Calculated properties

| Crystal | Case | Method | Remark | Result |
|---|---|---|---|---|
| amorphous In-Ga oxide (In:Ga = 1:5) | O vacancy holding one H (charge 0; as H on metal; the missing O was bonded to 1 In and 2 Ga; nearest metals Ga at 1.7 Å, In at 1.9 Å, Ga at 2.3 Å, Ga at 3.3 Å and In at 3.4 Å) | LAK on r2SCAN geometries | not checked against measurements; a learned potential made the glass; this form is never the stable one in HSE06 | rms EPR linewidth ΔB$_{rms}$ (whole pattern, In, Ga and H hyperfine structure) 131.6 mT; rms EPR linewidth ΔB$_{rms}$ (whole pattern, In, Ga and H hyperfine structure, top-contributing nucleus left out) 41.5 mT; normalized participation ratio of the spin density (~180-atom cell) 0.029 |
| amorphous SiO$_2$ with a surface OH density of 4.1 nm⁻² | band of the C-C stretch of CH bonded to two C and Hf (one mode per cell) at the reacting site before the step O-H* + (O)2Hf(C5H5)(NMe2)* → (O)3Hf(C5H5)* + HNMe2 (earlier: HfCp(NMe2)3 binds at O-H and loses NMe2 as HNMe2, then the grafted group loses NMe2 as HNMe2 to another O-H), simulation cell of 1.5 nm² | rev-vdW-DF2 | such values missed their lab check in r2SCAN+rVV10; one small patch, and a learned potential made the glass | harmonic frequency 1123 cm^-1 |
| zinc-blende GaAs | gallium antisite on the arsenic site, global-minimum configuration found for each charge state | r2SCAN meta-GGA | - | (−1/−2) thermodynamic transition level above the valence band edge 0.54 eV; pressure coefficient of the (-1/-2) charge transition level with respect to the valence band edge 8 meV/GPa; d[E$_C$ − ε(-1/-2)]/dP 102 meV/GPa |
| the gas-phase dissociative electron attachment e⁻ + RhCp(NCMe) → Rh(NCMe) + Cp⁻ | NCMe: acetonitrile | r2SCAN-D4//ωB97X-D3(BJ) | not checked against measurements | thermochemical threshold E$_{th}$(0 K) 1.99 eV |